B2GP-PLYP-D3(BJ)//ωB97X-D3(BJ) run on gas-phase dissociative ionization e⁻ + HfCpMe → HfCp⁺ + CH3 + 2 e⁻ (remark: not checked against measurements; a ground state's spin is unsure) finished: thermodynamic threshold energy at 0 K = 9.02 eV
B2GP-PLYP-D3(BJ)//ωB97X-D3(BJ) run on gas-phase dissociative ionization e⁻ + ZnEt(nBu) → Zn(nBu) + C2H5⁺ + 2 e⁻ (remark: not checked against measurements) finished: thermodynamic threshold energy at 0 K = 10.87 eV
PBE0-D3(BJ)//ωB97X-D3(BJ) run on the gas-phase ion-pair formation e⁻ + Pt(OAc)2 → Pt(OAc)⁺ + OAc⁻ + e⁻ (remark: not checked against measurements) finished: thermodynamic threshold energy at 0 K = 9.65 eV
PBE0-D3(BJ)//ωB97X-D3(BJ) run on Pt(CO)3⁻ formation through loss of neutral C2H4 in DEA to gaseous Pt(C2H4)(CO)3 (remark: not checked against measurements) finished: thermodynamic threshold energy at 0 K = -1.02 eV
PBE0-D3(BJ)//ωB97X-D3(BJ) run on electron-impact fragmentation of MoH(CO)3 gas into the cation Mo(CO)3⁺ and the atomic anion H⁻ (remark: not checked against measurements) finished: thermodynamic threshold energy at 0 K = 9.15 eV
B2GP-PLYP-D3(BJ)//ωB97X-D3(BJ) run on the gas-phase dissociative ionization e⁻ + RuH2Cl → RuHCl⁺ + H + 2 e⁻ (remark: not checked against measurements; a species has a lower, rearranged form) finished: thermodynamic threshold energy at 0 K = 10.93 eV
ωB97M-V//ωB97X-D3(BJ) run on gas-phase dissociative ionization e⁻ + AlMe(Me-amd) → Al(Me-amd)⁺ + CH3 + 2 e⁻, Me-amd: N,N'-dimethylacetamidinato (remark: not checked against measurements) finished: thermodynamic threshold energy at 0 K = 8.53 eV
PBE0-D3(BJ)//ωB97X-D3(BJ) run on gas-phase dissociative ionization e⁻ + Hf(OEt)2 → Hf(OEt)⁺ + OEt + 2 e⁻ (remark: not checked against measurements; a structure keeps a stray imaginary mode) finished: thermodynamic threshold energy at 0 K = 11.00 eV
B2GP-PLYP-D3(BJ)//ωB97X-D3(BJ) run on gas-phase dissociative ionization e⁻ + i-C3F7 → CF3CF⁺ + CF3 + 2 e⁻, parent molecule: heptafluoroisopropyl radical (remark: not checked against measurements) finished: thermodynamic threshold energy at 0 K = 14.06 eV
PBE0-D3(BJ)//ωB97X-D3(BJ) run on the gas-phase dissociative electron attachment e⁻ + Mo(CF3)F5 → Mo(CF3)F4⁻ + F (remark: not checked against measurements) finished: thermodynamic threshold energy at 0 K = -0.23 eV
ωB97M-V//ωB97X-D3(BJ) run on gas-phase dissociative electron attachment e⁻ + PhCOOH → Ph + HOCO⁻, parent molecule: benzoic acid (remark: not checked against measurements) finished: thermodynamic threshold energy at 0 K = 3.15 eV
B2GP-PLYP-D3(BJ)//ωB97X-D3(BJ) run on gas-phase reaction e + Nb(O)H3 → Nb(O)H2 + H⁺ + 2e (remark: not checked against measurements) finished: thermodynamic threshold energy at 0 K = 16.45 eV
r²SCAN-D4//ωB97X-D3(BJ) run on the gas-phase dissociative ionization e⁻ + Zr(MeCp)Me → ZrMe + MeCp⁺ + 2 e⁻ (remark: not checked against measurements; a ground state's spin is unsure) finished: thermodynamic threshold energy at 0 K = 12.24 eV
ωB97M-V//ωB97X-D3(BJ) run on gas-phase NH3⁺ formation via e⁻ + BH2(NH3) → BH2 + NH3⁺ + 2e⁻ (remark: not checked against measurements) finished: thermodynamic threshold energy at 0 K = 11.41 eV
PBE0-D3(BJ)//ωB97X-D3(BJ) run on InBr + I⁻ channel of DEA to gaseous InBrI (remark: not checked against measurements) finished: thermodynamic threshold energy at 0 K = -1.95 eV
PBE0-D3(BJ)//ωB97X-D3(BJ) run on gas-phase dissociative electron attachment e⁻ + SiEt4 → SiEt3⁻ + C2H5 (remark: not checked against measurements) finished: thermodynamic threshold energy at 0 K = 2.73 eV
B2GP-PLYP-D3(BJ)//ωB97X-D3(BJ) run on electron-impact cracking of TaCl4(NSi2H6) gas to TaCl3(NSi2H6)⁺ + Cl + 2e⁻ (remark: not checked against measurements) finished: thermodynamic threshold energy at 0 K = 10.26 eV
r²SCAN-D4//ωB97X-D3(BJ) run on gas-phase reaction e + ReO(OH) → Re(OH) + O⁺ + 2e (remark: not checked against measurements) finished: thermodynamic threshold energy at 0 K = 20.83 eV
ωB97M-V//ωB97X-D3(BJ) run on gas-phase dissociative electron attachment e⁻ + Ta(NtBu)(NMe2)3 → Ta(NMe2)3 + NtBu⁻ (remark: not checked against measurements) finished: thermodynamic threshold energy at 0 K = 5.86 eV
CCSD(T)//ωB97X-D3(BJ) run on the gas-phase dissociative ionization e⁻ + SnOCl2 → SnCl2 + O⁺ + 2 e⁻ (remark: not checked against measurements) finished: thermodynamic threshold energy at 0 K = 15.89 eV
B2GP-PLYP-D3(BJ)//ωB97X-D3(BJ) run on gas-phase dissociative electron attachment e⁻ + Ni(CO)3(OH2) → Ni(CO)2(OH2)⁻ (as loosely held pieces) + CO (remark: not checked against measurements; the double hybrid and the other functionals disagree; spin-contaminated) finished: thermodynamic threshold energy at 0 K = 3.05 eV
r²SCAN-D4//ωB97X-D3(BJ) run on the gas-phase dissociative ionization e⁻ + SiOFBr → SiOF + Br⁺ + 2 e⁻ (remark: not checked against measurements) finished: thermodynamic threshold energy at 0 K = 15.45 eV
PBE0-D3(BJ)//ωB97X-D3(BJ) run on ionizing electron–Co(SiCl3)(CO)3 collision in the gas phase that yields the Co(SiCl3)(CO)2 cation, a neutral CO fragment and 2 free electrons (remark: not checked against measurements; the double hybrid and the other functionals disagree) finished: thermodynamic threshold energy at 0 K = 8.60 eV
B2GP-PLYP-D3(BJ)//ωB97X-D3(BJ) run on gas-phase reaction e + CHFBrI → CHBrI + F⁺ + 2e (remark: this method's mean absolute error is over its lab check's limit) finished: thermodynamic threshold energy at 0 K = 21.80 eV
CCSD(T)//ωB97X-D3(BJ) run on gas-phase reaction e + SiHCl2 → SiHCl + Cl⁺ + 2e (remark: not checked against measurements) finished: thermodynamic threshold energy at 0 K = 16.19 eV
PBE0-D3(BJ)//ωB97X-D3(BJ) run on gas-phase dissociative ionization e⁻ + InH3(NCMe) → InH3⁺ (as loosely held pieces) + MeCN + 2 e⁻, NCMe: acetonitrile (remark: not checked against measurements) finished: thermodynamic threshold energy at 0 K = 9.99 eV
r²SCAN-D4//ωB97X-D3(BJ) run on gas-phase dissociative electron attachment e⁻ + SiMe(OH)3 → SiMe(OH)2⁻ + OH (remark: not checked against measurements) finished: thermodynamic threshold energy at 0 K = 4.71 eV
B2GP-PLYP-D3(BJ)//ωB97X-D3(BJ) run on electron-impact cracking of SiFClI2 gas to SiFClI⁺ + I + 2e⁻ (remark: not checked against measurements) finished: thermodynamic threshold energy at 0 K = 10.85 eV
r²SCAN-D4//ωB97X-D3(BJ) run on the gas-phase ion-pair formation e⁻ + SiH(NiPr2) → SiH⁻ + NiPr2⁺ (rearranged) + e⁻ (remark: not checked against measurements) finished: thermodynamic threshold energy at 0 K = 7.59 eV
CCSD(T)//ωB97X-D3(BJ) run on electron-impact cracking of ZrClI gas to ZrI⁺ + Cl + 2e⁻ (remark: not checked against measurements) finished: thermodynamic threshold energy at 0 K = 11.80 eV
r²SCAN-D4//ωB97X-D3(BJ) run on gas-phase dissociative electron attachment e⁻ + AlCl2(dmae) → AlCl(dmae)⁻ + Cl, dmae: 2-dimethylaminoethoxo (remark: not checked against measurements) finished: thermodynamic threshold energy at 0 K = 4.46 eV
r²SCAN-D4//ωB97X-D3(BJ) run on electron-impact cracking of CH2FCH2 gas to C2H3F⁺ + H + 2e⁻, parent molecule: 2-fluoroethyl radical (remark: not checked against measurements) finished: thermodynamic threshold energy at 0 K = 11.54 eV